DFT results

Calculations on Ni1 Pt1 (#221) (at 1.5 GPa) with DFT (PBE) yield a volume of 13.3 Å³ per atom.
With DFT (PBEsol), we obtain for InSbPAs (Pmm2) (+1.5% biaxial strain in the (010) plane, other dimensions held) (remark: doubtful) a mean Fermi velocity of 6.272 10⁵ m/s.
Calculations on Ba1 O6 Pb1 Zr2 (#123) with DFT (PBE) yield a volume of 14.9 Å³ per atom.
Calculations on P (#64) (at 0.5 GPa) with PBE+D3(BJ) yield a lowest optical phonon at the zone centre (negative if imaginary) of 85.47 cm⁻¹.